First-principles data

cubic Au1 Sb1 Sn1 (P2_13, no. 198), (001) surface plane, film thickness 13.3 Å by LDA (remark: doubtful: it includes the strain energy of another functional's geometry) => surface energy 0.53 J/m2
tetragonal Ni1 Sc3 Zn2 (P4/mmm, no. 123), (110) surface plane, film thickness 6.8 Å by r2SCAN => surface energy 1.45 J/m2
hexagonal Al1 Ni1 Yb1 (P-62m, no. 189), (10-10) surface plane, film thickness 11.4 Å by SevenNet-0 (machine-learned potential) => surface energy 0.89 J/m2
monoclinic Ag2 W5 (C2/m, no. 12), (100) surface plane, film thickness 9.2 Å by r2SCAN => surface energy 1.56 J/m2